Simulation summary

BeCu₃ScTe₄ (space group P4̄3m) was studied in r²SCAN, where its formation energy equals -0.44 eV/atom.
Within r²SCAN, N₂Pb₂Sr (space group P3̄m1) is found to have a density of 8.34 g/cm³ and a cohesive energy of 3.65 eV/atom.